Computed values

With rSCAN, we obtain for trigonal ordered W0.375Mo0.625N [No. 164] (at 12 GPa) a DOS within ~0.4 eV of EF of 0.349 states/eV per atom.